Calculated properties

Formula  Symmetry  Case  Method  Remark  Result
B19 PtMo  -  -  r²SCAN  -  average volume per atom 15 Å3/atom
AgNaF2  P63/mmc, hexagonal  cadmium replacing sodium (CdNa), 1 out of 8  r²SCAN  doubtful: two programs disagree under PBEsol  mean dopant–neighbour distance over the 6 closest atoms 2.255 Å
InGeGaTe3  P3m1, trigonal  (11-20)-oriented surface, 8.4 Å thick layer  GGA-PBEsol  -  avg. NN distance rNN 2.776 Å; extent of the slab's atomic coordinates along the surface normal 7.088 Å; separation of the closest pair of atoms 2.679 Å
ordered BiSe0.5S1.5  Cm, monoclinic  -  rMS-RPBEl  doubtful: it includes the strain energy of another functional's geometry  E_mix (ref. BiSe2 and BiS2, both C2/m) 4.761 meV atom⁻¹